First-principles data

* monoclinic HfO2 in P21/c, N on O's site next to Si on Hf's site, in its lowest form at each charge: r2SCAN (remark: the supercell may bias an open shell's anisotropy; not checked against measurements) formation energy shift per percent of tensile biaxial (001) strain, q = +2, at E_F = E_V 44 meV/%, ∂E_form/∂ε for [100] uniaxial loading with free lateral relaxation, tensile strain positive, charge +2, Fermi energy at the VBM 66 meV/%